Crystal	Symmetry	Theory	Mean interband ε″ (800–2500 nm)
Ca2Co5C4	Fmmm	DFT-r2SCAN	18
ordered LaSe₀.₅S₀.₅	P4/mmm	r2SCAN+rVV10	3.5
Y₆SiTe₃S₂	C2/m	r2SCAN+rVV10	11
LaAgSi	P63/mmc	DFT-r2SCAN	22
Ru₃Hf₃SiP₂	P6̄2m	DFT-r2SCAN	22
Al₆PdCa₂	P3̄m1	DFT-r2SCAN	46
Ca2Rh2Bi	C2/c	DFT-r2SCAN	29
Au₆Cu₅Ge	Cmmm	DFT-r2SCAN	43
Y2Pd6Sb3	P-62m	DFT-r2SCAN	39
Mo₂W₂V	R3̄m	DFT-r2SCAN	31
CoFe	Cmmm	DFT-r2SCAN	17
Pt₅Pd₂Sc	I4/mmm	DFT-r2SCAN	61